Computed values

Formula  Symmetry  Case  Method  Remark  Work function [eV]  observed
ordered W0.5Mo0.5N  P3m1, no. 156  (11-20) surface plane, 8.7 Å thin film  PBE  -  3.91  -
PdNiInSb  Pmn2_1, no. 31  (100) surface plane, 3.6 Å thin film  optB88-vdW  -  4.27  -
ZrPtSn  F-43m  (110) surface, 6.8 Å film  r²SCAN+D3(BJ)  -  4.21  -
VCr2SeSTe4  -  sheet  PBEsol  doubtful  4.92  -
C49 TiSi2  -  (100) surface plane, 7.1 Å thin film  LDA  -  4.46  TiSi2 (Fddd): work function = 3.95 eV
NbAs2  C2/m, no. 12  (110) surface plane, 9.3 Å thin film  PBE  -  4.86  -
CuAl2-type Fe2B  -  (101) surface plane, 4.8 Å thin film  PBEsol  -  4.46  Fe2B (I4/mcm): work function = 3.3 eV
NbMoN2  P-6m2, no. 187  (11-20) surface plane, 5.9 Å thin film  AM05  -  3.70  -